Within r²SCAN+rVV10, the reaction Ta-O + NH3 → Ta-NH2 + H-O of one molecule with one Ta-O bond in amorphous phase of Ta$_2$O$_5$ (at one 2.02 Å bond picked as typical, with the attacked Ta bonded to 6 O, and the leaving O to 2 Ta at an angle of 167° to the bond, at the transition state) (remark: a learned potential made the glass; other bonds change too; the attacked bond doesn't fully break; a higher saddle may lie on the way) is found to have a r(Ta_attacked–O_leaving) of 2.18 Å, a distance from the molecule-derived N to the attacked Ta site of 2.55 Å, a separation of the migrating hydrogen from the molecule-derived nitrogen of 1.80 Å and an O(leaving)–H(transferred) distance of 1.00 Å.
The reaction Si-O + H2O → Si-OH + H-O of one molecule with one Si-O bond in amorphous phase of Zn$_2$SiO$_4$ (at one 1.65 Å bond picked as typical, with the attacked Si bonded to 4 O, and the leaving O to 1 Si and 2 Zn at angles of 117° and 134° to the bond, at the transition state) was studied in r²SCAN+rVV10 (remark: a learned potential made the glass; other bonds change too; the highest of 2 saddles), where its r(Si_attacked–O_leaving) equals 1.91 Å, its distance from the molecule-derived O to the attacked Si site equals 2.15 Å, its separation of the migrating hydrogen from the molecule-derived oxygen equals 2.55 Å and its O(leaving)–H(transferred) distance equals 0.99 Å.
Within LAK on r²SCAN geometries, an O atom (bonded to 3 Ga at 1.87 to 1.93 Å) in amorphous In-Ga-O with In:Ga = 3:1 (defect-free, quenched sample 2) (remark: such values missed their lab check; a learned potential made the glass) is found to have a C_Q (e²qQ/h) of ¹⁷O of 6.91 MHz.
Within TASK on r²SCAN+rVV10 geometries, an MFM capacitor at V = 0 (film: Pca21 HfO$_2$ (001), both electrodes: NbN (111) with Nb termination) (8 cation planes thick, rock-salt NbN strained to fit the film, abrupt single-domain model, polarization counted from cubic fluorite) (remark: the same calculation in HSE06 missed its lab check) is found to have a φ$_{Bn}$ at the interface where P points from the electrode into the film of 1.80 eV, a Schottky barrier for electrons Φ$_{Bn}$ (P toward the contact) of 2.50 eV, a hole Schottky barrier height with polarization pointing away from the interface of 4.08 eV and a p-type SBH (polarization into the interface) of 3.39 eV.
HfO$_2$ (polar orthorhombic Pca2₁) doped with Sr on 3.12% of the cation sublattice and charge-balanced by vacancies on 1.56% of O sites ((111) film at +3% biaxial strain, one quasi-random Hf31SrO63 cell) was studied in DFT-LDA (remark: not checked against measurements), where its calculated band gap (counting any defect levels) equals 3.7 eV.
Within GGA-PBEsol, wurtzite AlN with Lu on 33.3% of the cation sites ((0001) film at 0% biaxial strain, one quasi-random Al32Lu16N48 cell) (remark: not checked against measurements) is found to have a c-axis longitudinal acoustic velocity with piezoelectric stiffening of 6.40 km/s.
Within r2SCAN meta-GGA, polar orthorhombic (Pca21) HfO2 with Ni on 6.25% of the cation sites and compensating vacancies on 3.12% of the O sites (stress-free, one quasi-random Hf30Ni2O62 cell, uniform polarization reversal with the polar and spacer layers swapping roles) (remark: the same calculation in r2SCAN+rVV10 missed its lab check; another path to the same state is lower; real films switch at far lower fields) is found to have an E$_c$ (intrinsic, max. path slope, forward) of 15.9 MV/cm and an ideal coercive field from the steepest point of the switching energy profile, backward of 13.2 MV/cm.
Within LC-ωPBE-D3(BJ)/SMD//B3LYP-D4, the aqueous cleavage of the Si-Ge bond of SiH(SiH3)2-GeH3 (a cluster model of SiGe) by HF (3 further explicit waters, etchant at 1 mol/L, associative path) (remark: this method missed its lab check; in ωB97M-V/SMD it lies below a neighboring minimum, so is no barrier from that side) is found to have a ΔG(separated reactants → TS1) for Si-F formation with 2 H transfers at 25 °C of 82.2 kJ/mol and a free energy of the third activated complex (H transfer) relative to the sum of the individual reactant free energies at 25 °C of 114.3 kJ/mol.